Task: estimate the r²SCAN result for Br2 Cl2 Cs2 Pt1 (Pmm2, #25).
Answer: maximum first-shell bond length around cesium 3.706 angstrom

Q: What does r²SCAN give for Cs<sub>2</sub>MoO<sub>2</sub>S<sub>2</sub> (C2/c, No. 15) (-3.6% equibiaxial strain in (001))?
A: The maximum first-shell bond length around cesium is 3.077 angstrom and the strain along the (001) plane normal is 3.106 %.

Task: estimate the HSE06 result for black orthorhombic cesium lead triiodide (-2.4% strain applied along the [100] axis).
Answer: maximum first-shell bond length around cesium 4.268 angstrom

Task: estimate the r²SCAN result for Cs<sub>2</sub>Pd<sub>2</sub>PtSe<sub>4</sub> (Fmmm, No. 69) (-0.75% equibiaxial strain in (010)).
Answer: maximum first-shell bond length around cesium 4.332 angstrom and strain along the (010) plane normal 0.577 %